Within HSE06, C on O's site next to C on O's site in alpha-Al2O3 [R-3c] (charge -1, spin 1/2, about C1 symmetry, nucleus: Al with 3 O at 1.79 to 1.84 Å and 2 C at 1.93 to 1.95 Å, 1.95 Å from the atom with the most spin) (remark: the isotropic part lacks core polarization) is found to have an isotropic ²⁷Al hyperfine coupling a of 0.98 MHz and an axial ²⁷Al hyperfine coupling b (A∥ = a + 2b) of 15.4 MHz.
A Ca dopant on an Al site paired with a Si dopant on an Al site in 2H-AlN (charge +1, spin 1/2, about C1 symmetry, nucleus: Al with 4 N at 1.86 to 1.94 Å, 1.94 Å from the atom with the most spin) was studied in HSE06 (remark: the isotropic part lacks core polarization), where its isotropic ²⁷Al hyperfine coupling a equals -21.6 MHz and its axial ²⁷Al hyperfine coupling b (A∥ = a + 2b) equals 0.95 MHz.